[r²SCAN] L11 PdAg (R-3m, No. 166): crystal density = 11.15 g/cm3, ΔE vs. competing phases = -8 meV/atom, E_coh per atom = 3.56 eV per atom, D(E_F) = 0.48 per eV per atom
[r2SCAN+D4] monoclinic C2H6Te2 (C2/c, No. 15): shear modulus = 5 GPa, Young's modulus = 14 GPa